Computed values

monoclinic HfO2 in P21/c, F on O's site next to In on Hf's site, on the O site with 3 Hf neighbours at a mean 2.08 Å, net spin 1 μB at charge +1 and 0 μB at charge 0
functional: HISS
remark: from an extrapolated curve; such values missed their lab check
lattice relaxation energy in charge state +1, starting from the relaxed structure of charge state 0: 1.35 eV
Huang–Rhys factor on the q = +1 potential energy surface, starting from the q = 0 structure: 42

zinc-blende gallium(III) arsenide in F4̄3m, interstitial Ti, charge +2, spin 1, about C3v symmetry, nucleus: Ga with 4 As at 2.44 to 2.46 Å, 6.21 Å from the atom with the most spin, mean of 3 alike
functional: PBEsol on HSE06 geometries
remark: the isotropic part lacks core polarization
⁶⁹Ga isotropic hyperfine coupling: 5.90 MHz
anisotropic part (A∥ − a_iso)/2 of the ⁶⁹Ga hyperfine interaction: 0.15 MHz

a 4-atom Mg cluster on bare TiC(100), lowest flat-lying form
functional: r²SCAN+rVV10
shortest Mg-Mg distance in the cluster: 2.82 angstrom
shortest adsorbate–C(surface) distance: 2.17 angstrom
net Hirshfeld spin moment of the cluster: 0.0 μ_B
cluster adhesion energy referenced to the unrelaxed gas-phase cluster in its supported shape (positive means bound): 5.87 eV

hydroxylated (101) face of α-cristobalite SiO₂ with 4.9 OH nm⁻² present as single silanols, those unreacted O-H bonds that were held in place (4 per cell) around the step O-H* + SiMe2(NMe2)2 → O-SiMe(NMe2)2* + CH4, 1.6 nm² cell
functional: finite-field PBEsol
remark: not checked against measurements; each bond is taken as a local mode
summed IR stretch intensity (before the step, E ⊥ surface): 24 km/mol

amorphous 2:1:2 indium-gallium-zinc oxide, O atom (bonded to 2 In, 1 Ga and 1 Zn; 3.42 Å from the defect) at interstitial H (charge -1; as H on metal; nearest metals Zn at 1.6 Å, In at 1.9 Å, Ga at 3.4 Å, Zn at 3.5 Å and Zn at 3.5 Å)
functional: LAK on r²SCAN geometries
remark: such values missed their lab check; a learned potential made the glass; usually not the lowest form at this charge; the sign means little, as η is near 1
electric quadrupole coupling constant C_Q of the O-17 nucleus: -1.84 MHz

reaction Cu(P(CH3)3)(acac)* → Cu(CH3C(O)CHC(CH2)O)(P(CH3)3)* + H* on Cu(111), acac: acetylacetonate
functional: harmonic transition-state theory on RPBE//rev-vdW-DF2
log10 of the reverse rate constant in s⁻¹ at 300 °C, per site at unit coverages: 7.2
log10 of the reactive sticking coefficient at 300 °C: -19.5

beta-silicon nitride in P6₃/m, defect pair of an Al-on-Si substitution and a C-on-Si substitution, net spin 1 μB at charge 0 and 0 μB at charge -1, in a metastable form at charge -1
functional: DFT-r2SCAN
remark: such energies were too low in their lab check
vertical emission energy for radiative electron capture at charge state 0: 2.97 eV
vertical optical transition energy for electron ionization at q = -1: 4.60 eV
Eem for hole capture at q = -1 (vertical, if radiative): 0.38 eV
vertical optical ionization energy, hole to the valence band, initial charge state 0: 2.02 eV

clean 2×2 adatom–rest-atom reconstructed Si(111), etch step CCl4(g) → CCl3 (on 1 Si) + Cl (on 1 Si) (CCl4 breaking its C-Cl bond), 1.54 nm² cell
functional: transition-state theory on r²SCAN+rVV10
remark: not checked against measurements
log10 of the rate of passing over the activation barrier in s⁻¹ per available site, gas reactant at 1 Torr, 600 °C: 4.2
log10 of the surface reaction rate constant in s⁻¹ at 25 °C, from the adsorbed state: 9.2
log10 of the surface reaction rate constant in s⁻¹ at 250 °C, from the adsorbed state: 10.6
log10 of the surface reaction rate constant in s⁻¹ at 600 °C, from the adsorbed state: 11.4

ruthenium monosilicide in Pm3̄m, defect pair of interstitial B and a Ru vacancy defect
functional: LAK + defect scattering theory
remark: not checked against measurements
residual resistivity per atomic percent in the dilute limit: 11.3 μΩ cm per at.%

surface step CpIr(cod)* → CpIr(cyclo[CCH₂CH₂CHCHCH₂CH₂CH])* + H* on the Ir(211) surface, cod: 1,5-cyclooctadiene
functional: r²SCAN+rVV10//rev-vdW-DF2
remark: this method puts whole depositions too far uphill; an adsorbate's ring lies on the surface, and has nearly left its metal
ΔE_rxn (species adsorbed separately): -1.60 eV

molybdenum in Im3̄m, isolated 1.18 nm thick (111) slab, 13 atomic layers, with 5.8 N atoms/nm² adsorbed in an ordered layer on the top face
functional: DFT-r2SCAN
optimized spacing between layers 1 and 2, counted from the top surface: 0.893 angstrom
optimized spacing between layers 2 and 3, counted from the top surface: 0.733 angstrom
optimized spacing between layers 3 and 4, counted from the top surface: 0.952 angstrom

Zr in place of one W atom 5.1 Å below the Si-terminated tetragonal WSi2(112) surface
functional: RPBE on rescaled rev-vdW-DF2 geometries
remark: the same calculation in rev-vdW-DF2 missed its lab check on pure metals
energy to replace one tungsten atom with zirconium using the elemental solids as reservoirs: 0.39 eV

theta-Al2O3 in C2/m, Si on Al's site next to Si on Al's site, charge -2, Cs symmetry, local vibrational mode: the only one, mainly a stretch of O-Si
functional: HSE06 at r²SCAN's lattice
remark: its lab check passed, but had no case like this; may lie within the host's longitudinal optical band
mode frequency (harmonic): 1009 cm-1

amorphous In-Zn oxide (In:Zn = 2:1), O atom (neighbours Zn at 1.92 Å (which has 3 O), Zn at 1.98 Å (4 O), In at 2.11 Å (5 O), In at 2.57 Å (5 O); 2.47 Å from the defect) at interstitial H (charge -1; as H on metal; nearest metals In at 1.7 Å, Zn at 1.8 Å, In at 2.1 Å, In at 3.3 Å and In at 3.4 Å)
functional: LAK on r²SCAN geometries
remark: such values missed their lab check; a learned potential made the glass; usually not the lowest form at this charge
electric quadrupole coupling constant C_Q of the O-17 nucleus: 3.77 MHz
ηQ: 0.38

hexagonal gallium(III) nitride, defect pair of a Be-on-Ga substitution and a Mg-on-Ga substitution, net spin 1 μB at charge +1 and 0 μB at charge 0
functional: DFT-r2SCAN
remark: one charge is never the lowest (negative U); the spin is unsure; one charge would lose its carrier to a band; such values missed their lab check
effective harmonic phonon energy of the q = +1 potential energy curve in the +1/0 configuration coordinate diagram: 48 meV
lattice relaxation energy in charge state 0, starting from the relaxed structure of charge state +1: 1.05 eV
Huang–Rhys factor on the q = 0 potential energy surface, starting from the q = +1 structure: 24
effective harmonic phonon energy of the q = 0 potential energy curve in the +1/0 configuration coordinate diagram: 41 meV
emission linewidth at 0 K for electron capture by the +1 charge state: 0.56 eV

the reaction Ru(acac)2(CO)2* + O* → Ru(CH3C(O)CHC(CH2)O)(acac)(CO)2* + OH* on Ru(10-11), acac: acetylacetonate
functional: r²SCAN+rVV10//rev-vdW-DF2
remark: the same calculation in rev-vdW-DF2 missed its lab check
transition-state energy relative to the separately adsorbed reactants: 1.34 eV

amorphous In-Ga-O with In:Ga = 2:1, Ga atom (bonded to 4 O; 3.66 Å from the defect) at an O vacancy (charge +2; the missing O was bonded to 1 In and 2 Ga; nearest metals Ga at 2.1 Å, Ga at 2.2 Å, In at 2.3 Å, Ga at 3.2 Å and In at 3.5 Å)
functional: DFT-r2SCAN
remark: such values missed their lab check; a learned potential made the glass
⁷¹Ga C_Q: -21.8 MHz
ηQ: 0.79

gaseous Ru(tBu-dad), name: (1,4-di-tert-butyl-1,4-diazabutadiene)ruthenium
functional: G0W0@ωB97X-D3(BJ)//ωB97X-D3(BJ)
remark: not checked against measurements; a ground state's spin is unsure
electron binding energy of occupied level 13, numbered downward from the highest with degenerate levels taken together: 11.0 eV
electron binding energy of occupied level 14, numbered downward from the highest with degenerate levels taken together: 11.4 eV
electron binding energy of occupied level 15, numbered downward from the highest with degenerate levels taken together: 11.9 eV
electron binding energy of occupied level 16, numbered downward from the highest with degenerate levels taken together: 12.1 eV
electron binding energy of occupied level 17, numbered downward from the highest with degenerate levels taken together: 12.2 eV
electron binding energy of occupied level 18, numbered downward from the highest with degenerate levels taken together: 12.5 eV

oxygen vacancy in amorphous InGaZnO₄ (cooling rate 270 K/ps)
functional: DD-PBE0
remark: a learned potential made the glass; not checked against measurements
standard deviation over sites of the lowest single-hop vacancy migration barrier, charge +2: 0.27 eV

zinc-blende boron nitride, N antisite on the B site, charge +1, C3v symmetry, atom: the defect's N, with 3 N as neighbours
functional: DFT-r2SCAN
largest principal self-force constant with all other atoms frozen: 36.2 eV/Å²
on-site IFC (intermediate axis, other atoms fixed): 35.1 eV/Å²
on-site force constant along the softest direction (all other atoms fixed): 28.4 eV/Å²

4H-silicon carbide, defect pair of an As-on-Si substitution and a Mg-on-Si substitution, 4H polytype, charge +1, spin 1, on the hexagonal site of Si and the quasi-cubic site of Si, about Cs symmetry, nucleus: Si with 4 C at 1.85 to 1.89 Å, 3.77 Å from the atom with the most spin, mean of 2 alike
functional: DD-PBE0 on HSE06 geometries
remark: the isotropic part lacks core polarization
²⁹Si Fermi contact term: 12.1 MHz
axial component b of the ²⁹Si hyperfine tensor (A∥ = a + 2b): -1.08 MHz

V_O filled by one H in amorphous Sn-Zn-O, Sn:Zn = 1:1
functional: DFT-r2SCAN
remark: a learned potential made the glass; not checked against measurements; only 4 of 12 sites gave a value
standard deviation among sites of the lowest barrier to a single H jump between cations, q = +1: 0.39 eV

amorphous Ga-Zn-O with Ga:Zn = 1:1, Zn atom (bonded to 4 O at 1.91 to 2.09 Å), defect-free, quenched sample 5
functional: DFT-r2SCAN
remark: such values missed their lab check; a learned potential made the glass
QCC C_Q for Zn-67: 22.7 MHz
ηQ: 0.34

wurtzite aluminum nitride in P6₃mc, defect pair of a Ge-on-Al substitution and a Ti-on-Al substitution, charge +1, spin 1/2, about Cs symmetry, nucleus: Al with 4 N at 1.87 to 1.90 Å, 3.16 Å from the atom with the most spin, mean of 2 alike
functional: DD-PBE0 on HSE06 geometries
remark: the isotropic part lacks core polarization
a_iso(²⁷Al): 10.5 MHz
axial part b of the aluminum-27 hyperfine interaction (A∥ = A_iso + 2b): 0.96 MHz